{"compound": "V₂AlC (vanadium aluminum carbide)", "space_group": "P6₃/mmc, hexagonal", "system": "ruthenium diffusion by exchange with a vacancy, Al-site substitutional–vacancy pair, vacancy also on the Al site", "method": "PBEsol on r²SCAN geometries", "remark": "not checked against measurements; activation energies built on it missed their lab check", "migration barrier (within the (001) plane) [eV]": 1.11, "top of the highest hop in which the guest moves (above the lowest guest-vacancy pair) [eV]": 1.11}
{"compound": "gas-phase reaction [Ga(SH)3]2 → 2 Ga(SH)3", "method": "ωB97M-V//PBE0-D3(BJ)", "remark": "not checked against measurements", "dissociation enthalpy at 298 K [kJ/mol]": 88.3, "Gibbs energy of reaction at 298 K and 1 bar [kJ/mol]": 38, "Gibbs energy of reaction at 500 K and 1 bar [kJ/mol]": 0.0, "Gibbs energy of reaction at 700 K and 1 bar [kJ/mol]": -37}
{"compound": "Cu_4/Si₀.₅Ge₀.₅(100)-(2×1) with each surface dimer atom capped by one H", "system": "lowest total energy among the structures sampled, no cluster-surface reaction", "method": "r²SCAN+rVV10", "remark": "this method missed its lab check; an atom lies within the surface; includes the cost of raising sunken adatoms to the surface; rests on an intact structure that is metastable against reacting with the surface; the flat form isn't level", "binding energy per atom against isolated adatoms (positive if bound) [eV]": 0.59, "energy to detach one atom as an isolated adatom [eV]": 0.89}
{"compound": "amorphous In-Ga-Zn oxide (In:Ga:Zn = 4:2:3)", "system": "O atom (bonded to 1 In, 2 Ga and 1 Zn; 2.89 Å from the defect) at an O vacancy (charge +2; the missing O was bonded to 2 In, 1 Ga and 1 Zn; nearest metals Ga at 2.1 Å, In at 2.4 Å, In at 2.5 Å, Zn at 2.7 Å and In at 3.0 Å)", "method": "HSE06 on r²SCAN geometries", "remark": "such values missed their lab check; a learned potential made the glass", "quadrupole coupling C_Q of ¹⁷O [MHz]": -1.96}
{"compound": "clean Si0.25Ge0.75(001)-2×1", "system": "band of the Si-H stretch of SiH bonded to two Ge and Si (one mode per cell) at the reacting site after the step SiH2Cl2(g) → SiHCl2* + H* (at the two atoms of one dimer (bare Si and bare Si)), 2.5 nm² cell", "method": "rev-vdW-DF2", "remark": "the product may have lower forms", "harmonic wavenumber [cm-1]": 2074}
{"compound": "Zr–N bond scission by HF(aq) in the Zr(OH)₃-NH₂ cluster model of an oxidized Zr nitride surface", "system": "1 M etchant, 3 more waters treated explicitly, bond from the metal to the incoming group forms first", "method": "ωB97M-V/SMD//B3LYP-D4", "remark": "this method missed its lab check; includes the metal's uptake of water; the metal may hold too few waters", "electronic energy of the reactant complex relative to the separated reactants [kJ/mol]": -166.7, "electronic energy of the first transition state relative to the separated reactants (Zr-F forms) [kJ/mol]": -137.9, "electronic energy of the intermediate relative to the separated reactants (with the bond whole and a new group other than water on the metal) [kJ/mol]": -200.4, "electronic energy of the second transition state relative to the separated reactants (Zr-N breaks) [kJ/mol]": -151.0, "electronic energy of the product complex relative to the separated reactants [kJ/mol]": -192.2}
{"compound": "a-AlOF", "system": "top Al atom (originally bonded to 4 F and 2 O) carrying 2 C2H5 (the surface has 2 F fewer), on a reconstructed surface, cell area 1.39 nm²", "method": "r²SCAN+rVV10", "remark": "a state may be metastable; one site of one small amorphous model", "Bader charge of the Al atom [e]": 2.50, "total Bader charge of the ligands [e]": -1.52, "outward displacement of the Al atom [Å]": 0.10, "length of the Al atom's shortest bond to the surface [Å]": 1.82, "number of the Al atom's remaining bonds to the surface": 3}
{"compound": "hexagonal GaN", "system": "Ga_{N}, charge 0, spin 1, about C3v symmetry, nucleus: Ga with 4 N at 1.93 to 1.96 Å, 4.98 Å from the atom with the most spin, mean of 6 alike", "method": "HSE06", "remark": "the isotropic part lacks core polarization", "isotropic ⁶⁹Ga hyperfine coupling a [MHz]": 23.5, "axial ⁶⁹Ga hyperfine coupling b (A∥ = a + 2b) [MHz]": 1.87}
{"compound": "clean ruthenium (0001) surface", "system": "ordered monolayer of the alkyne C8H6 (R-C≡CH → RCC* + ½ H2, R = phenyl), packing density 3.17 molecules/nm², 1 per supercell", "method": "optB88-vdW on rev-vdW-DF2 geometries", "remark": "not checked against measurements; noisy by about 0.05 eV", "work function of the uncoated surface [eV]": 5.32}
{"compound": "a Si dangling bond (backed by two C and one N) near the interface of nitrided SiO2 on 4H-SiC(11-20)", "system": "0.6 Å into the 4H-SiC from interface 2, total charge 0, reaction: Si• + HF → Si-F + H", "method": "r²SCAN+rVV10 + transition-state theory with a kT/h prefactor", "remark": "one path at one site in one model; not checked against measurements", "log10 of the zero-point-corrected forward rate per second (at 125 °C)": 5.5, "log10 of the zero-point-corrected forward rate per second (at 400 °C)": 8.7, "log10 of the zero-point-corrected reverse rate per second (at 125 °C)": -8.6, "log10 of the zero-point-corrected reverse rate per second (at 400 °C)": 0.4}
{"compound": "InAs", "space_group": "F-43m", "system": "antiphase boundary on (110), after sliding sideways from the ideal structure", "method": "r²SCAN", "expansion normal to the fault [Å]": 0.043}
{"compound": "the gas-phase dissociation NiOI → NiI + O", "method": "CCSD(T)//ωB97X-D3(BJ)", "remark": "not checked against measurements", "bond dissociation energy at 0 K [eV]": 3.27}
{"compound": "dissociation of adsorbed CHCHCCHC into adsorbed CHCCCHC and adsorbed H on the Si-terminated (021) surface of C49-TiSi₂ (indexed with a < c < b)", "method": "harmonic transition-state theory on optB88-vdW//rev-vdW-DF2", "remark": "the same calculation in rev-vdW-DF2 missed its lab check on barriers; the saddle has no imaginary mode on a rigid slab", "log10 of the forward rate constant in s⁻¹ (200 °C)": -5.1, "log10 of the forward rate constant in s⁻¹ (300 °C)": -1.8, "log10 of the forward rate constant in s⁻¹ (400 °C)": 0.6}
{"compound": "substrate-free HfO₂ film with a thickness of 6 cation layers, cut parallel to the (010) plane of the polar Pca21 crystal", "system": "polar axis ∥ c, biaxial strain ε = +3%, uncapped", "method": "one-shot HSE06 on r²SCAN+rVV10 orbitals and geometries", "remark": "not checked against measurements; it may have no barrier to the lower form; only metastable", "surface energy (mean of both faces, relative to the equally strained crystal) [J/m2]": 1.79, "energy relative to the bulk monoclinic (P21/c) phase without strain [meV per cation]": 655.7}
{"compound": "bimolecular gas-phase exchange TiCl₄ + SiH(CH₃)₃ → TiHCl₃ + SiCl(CH₃)₃", "method": "CCSD(T)//ωB97X-D3(BJ)", "remark": "not checked against measurements", "reaction enthalpy at 298 K [kJ/mol]": 60.5}
{"compound": "a-InGaZnO (In:Ga:Zn = 5:1:6)", "system": "Ga atom (bonded to 4 O; 3.01 Å from the defect) at interstitial H (charge -1; as H on metal; nearest metals Zn at 1.7 Å, Zn at 1.8 Å, In at 2.6 Å, In at 2.9 Å and Ga at 3.0 Å)", "method": "LAK on r²SCAN geometries", "remark": "such values missed their lab check; a learned potential made the glass; usually not the lowest form at this charge; the sign means little, as η is near 1", "quadrupole coupling C_Q of ⁷¹Ga [MHz]": -19.1}
{"compound": "GaAs(110), with one OH on each top Ga and one H on each top As", "system": "etch step *Ga + *OH + HF(g) + H2O(g) → *Ga-F + H2O(g) + H2O(g) (HF turning OH into H2O, with H2O as the proton's relay), 1.35 nm² cell", "method": "RPBE//r²SCAN+rVV10", "remark": "not checked against measurements; the surface is metastable, as it has a lower form", "co-adsorption energy of both molecules before reaction (negative if bound) [eV]": -0.67, "reaction energy (from the separated reactants to the separated products) [eV]": -0.20, "reaction energy (from the separated reactants to the separated products, at the best site found) [eV]": -0.45, "reaction energy (from the separated reactants to the adsorbed products, before desorption) [eV]": -0.79}
{"compound": "antipolar o-ZrO₂ (Pbca) with 6.25% of cation sites occupied by Y and 6.25% by Nb", "system": "epitaxially strained to the (001) plane of the polar phase at 0% biaxial strain, in its own lowest-energy orientation, single Zr₂₈Y₂Nb₂O₆₄ SQS", "method": "r²SCAN", "remark": "not checked against measurements", "energy relative to the polar Pca21 film [meV per formula unit]": -7.2}
{"compound": "transition state of the gas-phase reaction Hf(CH3O)3Cp + cyclo[OSiH2OSiH2OSiH2] → Hf(OSiH2OSiH2OSiH2(cyclo[CHCHCHCHCH]))(CH3O)3", "system": "singlet path; second reactant: a molecular model of a siloxane ring of three Si; surface modeled: silica", "method": "ωB97X-D3(BJ)", "magnitude of the imaginary frequency [cm-1]": 114, "C-Si distance (additional bond between the two reactants) [Å]": 2.45, "C-Si Mayer bond order (additional bond between the two reactants)": 0.25, "total Hirshfeld charge on the first reactant's atoms [e]": 0.22}
{"compound": "amorphous AlN", "system": "reaction Al-N + HCl → Al-Cl + H-N of one molecule with one Al-N bond, at one 1.9 Å bond picked as typical, with the attacked Al bonded to 4 N, and the leaving N to 4 Al at angles of 112°, 116° and 121° to the bond", "method": "rev-vdW-DF2 on r²SCAN+rVV10 geometries", "remark": "the same calculation in r2SCAN+rVV10 missed its lab check on reaction energies; a learned potential made the glass; other bonds change too; the search is unsure in glasses with a metal; the molecule falls apart with no barrier; the attacked bond doesn't fully break", "reaction energy (from the free gas and the empty glass, negative if favourable) [eV]": 2.59}
{"compound": "2H-WS₂", "space_group": "P6₃/mmc, hexagonal", "system": "Coᵢ", "method": "HSE06", "distance from the Co atom to its nearest neighbour, S (charge +1) [Å]": 2.16, "distance from the Co atom to its nearest neighbour, S (charge 0) [Å]": 2.12, "distance from the Co atom to its nearest neighbour, S (charge -1) [Å]": 2.09}
{"compound": "HfZrO₄ (hafnium zirconium oxide)", "space_group": "Pc, monoclinic", "system": "(N_{O} + Mg_{Hf}) complex, polar orthorhombic phase, Hf and Zr in alternate (001) planes, charge -1, on the O site with 2 Hf at 2.04 to 2.14 Å and 1 Zr at 2.17 Å, atom: O with 1 N at 1.52 Å, 1 Mg at 1.97 Å and 1 Zr at 2.12 Å, 1.5 Å from the defect", "method": "r²SCAN", "Bader charge of O (ground state) [e]": -0.95, "change in the Bader charge of O (from the perfect crystal) [e]": 0.37}
{"compound": "the reaction H2O* + Cl* → HCl* + OH* on Al/Ir-terminated IrAl(110)", "method": "RPBE//rev-vdW-DF2", "remark": "no saddle, and the path may rise further", "energy of the proposed path's top above the separately adsorbed reactants [eV]": 0.96}
{"compound": "cubic Y2O3", "space_group": "Ia-3", "system": "vacancy of Y, charge +2, spin 3/2, on the Y site with 6 O at a mean 2.28 Å, about C2 symmetry, nucleus: O with 3 Y at 2.17 to 2.23 Å, 3.13 Å from the atom with the most spin, mean of 2 alike", "method": "r²SCAN on HSE06 geometries", "remark": "the state is in doubt; the ground state is unsure; in a test radical the isotropic part was over 25% off the all-electron value", "isotropic ¹⁷O hyperfine coupling a [MHz]": -5.03, "axial ¹⁷O hyperfine coupling b (A∥ = a + 2b) [MHz]": -4.73}
{"compound": "B-doped Σ5 (210)[001] symmetric tilt grain boundary in fcc Cu", "system": "interstitial, 7.0 solute atoms/nm²", "method": "r²SCAN + Landauer transport", "remark": "this method missed its lab check on pure metals' clean boundaries; may not be converged", "specific resistance added to the clean boundary's [fΩ m²]": 0.276, "specific resistance [fΩ m²]": 0.417, "mean electron reflection probability [%]": 32.6, "Landauer conductance per area [×10¹⁵ S/m²]": 0.7800}
{"compound": "the transition state of the gas-phase insertion SiH3N(CH3)2 + SiCl2 → CH3N(CH3)SiH2SiHCl2", "system": "singlet path", "method": "ωB97X-D3(BJ)", "magnitude of the imaginary frequency [cm-1]": 328, "total Hirshfeld charge on the first reactant's atoms [e]": 0.14}
{"compound": "amorphous In-Ga-Zn oxide (In:Ga:Zn = 2:1:1)", "system": "In atom (neighbours O at 2.10, 2.13, 2.17, 2.17 and 2.19 Å; nearest metal In at 3.16 Å; 2.13 Å from the defect) at an O vacancy (charge +1; the missing O was bonded to 3 In; nearest metals In at 1.8 Å, In at 2.1 Å, In at 2.3 Å, In at 3.1 Å and Ga at 3.3 Å)", "method": "r²SCAN", "remark": "a learned potential made the glass; it may ionize in a larger cell; this form is never the stable one in HSE06", "net s spin on the atom (in its PAW sphere) [electrons]": 0.022, "net p spin on the atom (in its PAW sphere) [electrons]": 0.016, "net d spin on the atom (in its PAW sphere) [electrons]": 0.008}
{"compound": "α-Al₂O₃(0001)-supported Ru_6 cluster (bare support)", "system": "lowest total energy among the structures sampled, no cluster-surface reaction", "method": "HSE06+D3(BJ)//r²SCAN+rVV10", "remark": "the same calculation in r2SCAN+rVV10 missed its lab check; the flat form isn't level", "binding energy per atom against isolated adatoms (positive if bound) [eV]": 2.00, "binding energy per atom against free atoms (positive if bound) [eV]": 3.65, "energy to split into adsorbed clusters of 4 and 2 atoms [eV]": 3.08}
{"compound": "a-InGaZnO (In:Ga:Zn = 2:1:3)", "system": "In atom (bonded to 6 O; 2.49 Å from the defect) at interstitial H (charge -1; as a hydroxyl; nearest metals Zn at 2.3 Å, Zn at 2.4 Å, Zn at 2.5 Å, In at 2.5 Å and Zn at 2.7 Å)", "method": "r²SCAN", "remark": "such values missed their lab check, which had only other elements; a learned potential made the glass; it may ionize in a larger cell; metals trap two of the electrons, and in HSE06 such forms are almost never as stable as charge +1; includes a lasting rearrangement of the glass", "quadrupole coupling C_Q of ¹¹⁵In [MHz]": -154, "field-gradient asymmetry η": 0.34}
{"compound": "the gas-phase dissociative electron attachment e⁻ + Sr(C5Me5)2 → Sr(C5Me5)⁻ + C5Me5", "method": "B2GP-PLYP-D3(BJ)//ωB97X-D3(BJ)", "remark": "not checked against measurements", "thermochemical threshold energy at 0 K [eV]": 2.80}
{"compound": "pristine W(110)", "system": "HfCl4 adsorbed on a full inhibitor layer of butyltrihydroxysilane (bound by Si(nBu)(OH)3 → SiC4H11O3* + ½ H2; 5.4 per nm²), less one molecule per cell,, lateral cell area 1.48 nm², under 10 Pa of gas", "method": "transition-state theory on r²SCAN+rVV10", "remark": "not checked against measurements; the reference layer relaxed to a lower form; with estimated vibrations", "log10 of the equilibrium fractional coverage by the intact molecule, ignoring reactions (250 °C)": -9.6}
{"compound": "gaseous RhOCl", "system": "name: chlorooxorhodium", "method": "ωB97M-V//ωB97X-D3(BJ)", "change in the anion's energy on relaxing from the neutral's geometry [eV]": -0.61}